| crystal | space group | case | functional | remark | result |
|---|---|---|---|---|---|
| reaction Me-amd* + O* → CH3NC(CH2)NCH3* + OH* on Ru(10-11) | - | Me-amd: N,N'-dimethylacetamidinate | RPBE//rev-vdW-DF2 | not checked against measurements | energy change of the surface reaction, each species adsorbed on its own 0.63 eV |
| β-silicon nitride | - | Ti interstitial defect, net spin 2 μB at charge 0 and 1 μB at charge -1, in a metastable form at charge 0 | HSE06 | one charge is never the lowest (negative U); such values missed their lab check | Franck–Condon shift d_FC in charge state 0, from the geometry of charge state -1 1.05 eV; Huang–Rhys factor in charge state 0, starting from the geometry of charge state -1 28; effective phonon energy ħΩ in charge state 0, along the 0/-1 configuration coordinate 33 meV; Franck–Condon shift d_FC in charge state -1, from the geometry of charge state 0 0.80 eV; Huang–Rhys factor in charge state -1, starting from the geometry of charge state 0 21; effective phonon energy ħΩ in charge state -1, along the 0/-1 configuration coordinate 31 meV |
| orthorhombic titanium disilicide | Cmcm | hydrogen trapped by the silicon vacancy, the lowest of the inequivalent Si sites, H next to 3 Ti and 3 Si | r2SCAN | - | nearest H–Ti separation 2.03 Å; nearest H–Si separation 2.31 Å; d(H–V_Si) with the vacancy at the nearest ideal Si site 1.17 Å |
| alpha-quartz germanium dioxide | - | O-site vacancy next to an O-site vacancy, charge -1, spin 1/2, about C2 symmetry | HSE06 | - | net spin magnetization summed over all Ge sites 0.67 electrons; net spin magnetization summed over all O sites 0.34 electrons |